Computed values

Crystal; Space group; System; expt.; Functional; Remark; Result
Ge5Te7; C2/m; -; -; PBEsol; -; formation energy from the elements -0.04 eV atom⁻¹
HfTiFe3P2; R3m; -; -; LDA; doubtful; effective mass of electrons 2.16 m_0
tetragonal strontium zirconate; I4/mcm; -; -; PBEsol; -; "lowest optical phonon frequency at Γ (imaginary shown as negative) -88.12 cm⁻¹; ε∞ (isotropic average) 4.678; orientationally averaged refractive index in the long-wavelength limit 2.163; birefringence (ne − no) 0.034"
cubic iron monoaluminide; Pm-3m; uniaxial strain ε = -1% along [110]; unstrained FeAl (Pm-3m): density = 5.56 g/cm³; PBEsol; -; "density ρ 6.000 g/cm^3; mean distance to the closest neighbouring atom 2.452 Å; d_min(Al–first shell) 2.452 Å; maximum first-shell Al–neighbour separation r_max 2.468 Å; average transverse strain 0.259 %"